trigonal La$_3$Te$_2$S (space group #164) by PBEsol => C33 87.56 GPa, C44 57.10 GPa, Voigt-Reuss-Hill Poisson ratio ν$_{VRH}$ 0.312, polycrystalline longitudinal sound velocity 4.064 km s⁻¹, speed of sound (shear waves, polycrystal) 2.125 km s⁻¹, Debye temperature (elastic) 228.5 K
trigonal ReMoS$_3$Te (space group #156) by optPBE-vdW => C33 40.69 GPa, C44 8.81 GPa, Voigt-Reuss-Hill Poisson ratio ν$_{VRH}$ 0.248
tetragonal Nb$_4$Si$_3$GeTe$_4$ (space group #121) by rVV10 => C33 56.47 GPa, C44 9.48 GPa, Voigt-Reuss-Hill Poisson ratio ν$_{VRH}$ 0.276
tetragonal VCr$_7$ (space group #139) by PBEsol => C33 520.1 GPa, C44 97.53 GPa, Voigt-Reuss-Hill Poisson ratio ν$_{VRH}$ 0.300, polycrystalline longitudinal sound velocity 7.611 km s⁻¹, speed of sound (shear waves, polycrystal) 4.071 km s⁻¹, Debye temperature (elastic) 602.7 K
CaZr2Ni2 (space group I4/mmm) by PBEsol => C33 104.2 GPa, C44 32.65 GPa, Voigt-Reuss-Hill Poisson ratio ν$_{VRH}$ 0.327, polycrystalline longitudinal sound velocity 4.960 km s⁻¹, speed of sound (shear waves, polycrystal) 2.513 km s⁻¹, Debye temperature (elastic) 310.5 K
trigonal MoTi$_2$SiC$_4$ (space group #156) by PBEsol => C33 288.5 GPa, C44 43.38 GPa, Voigt-Reuss-Hill Poisson ratio ν$_{VRH}$ 0.371, polycrystalline longitudinal sound velocity 7.680 km s⁻¹, speed of sound (shear waves, polycrystal) 3.482 km s⁻¹, Debye temperature (elastic) 508.7 K
trigonal Ba$_3$Hf$_2$TiO$_9$ (space group #164) by PBEsol => C33 305.6 GPa, C44 112.1 GPa, Voigt-Reuss-Hill Poisson ratio ν$_{VRH}$ 0.242, polycrystalline longitudinal sound velocity 6.374 km s⁻¹, speed of sound (shear waves, polycrystal) 3.719 km s⁻¹, Debye temperature (elastic) 513.1 K
hexagonal Ti$_4$Ga$_3$ (space group #191) by PBEsol => C33 255.2 GPa, C44 99.85 GPa, Voigt-Reuss-Hill Poisson ratio ν$_{VRH}$ 0.188, polycrystalline longitudinal sound velocity 6.559 km s⁻¹, speed of sound (shear waves, polycrystal) 4.064 km s⁻¹, Debye temperature (elastic) 537.9 K